PBEsol predicts that Ca2CuGa in Fm-3m has a lowest optical phonon at the zone centre (negative if imaginary) of 66.82 cm⁻¹, an electron-phonon coupling constant λ of 0.557 and an electrons' mean free path at 300 K of 4.721 nm.